Simulation summary

ordered InTe0.5Se0.5 [R3m, no. 160] by revPBE+D3 (remark: doubtful: the gap is so narrow that the bands may be crossed or inverted) => theoretical minimum vertical band gap 0.132 eV
BaFe2PAs [I4mm], (100) surface, 3.8 Å film by DFT (PBEsol) (remark: doubtful) => theoretical bandgap 0.20 eV
S3Se4TeZr4, 2D sheet by DFT (PBE) => mean nearest-neighbor separation 2.639 Å, vertical height h between the lowest and highest atoms 3.527 Å, lattice parameter a 7.552 Å, mean bond length at the S site for 3-fold coordination 2.568 Å, mean bond length at the Te site for 3-fold coordination 2.927 Å
BaHfO6SnZr [Fmm2, no. 42] by r2SCAN meta-GGA (remark: doubtful: it includes the strain energy of another functional's geometry) => formation energy referenced to the Pmm2 phases of BaSnZr2O6 and BaSnHf2O6 0.413 meV per atom
InGa2As3 [Imm2], (010) surface, 12.5 Å film by SCAN (remark: doubtful: it includes the strain energy of another functional's geometry) => surface energy σ 0.68 J/m²
Y2AsPO8 [I-4m2] by r2SCAN meta-GGA => volume 12.6 Å^3/atom
Co3Nb [P4/mmm, no. 123], Pt_{Co} (site 1 of 2), 4.17% Pt doping, -2% biaxial strain in the (001) plane by DFT (PBE) => N(E) within ~0.4 eV of EF 1.034 states/eV per atom
AlGaInSb3 [Imm2, no. 44], neutral In_{Ga}, 30-atom supercell, referenced to the pure elements by DFT (PBEsol) => E_form 0.06 eV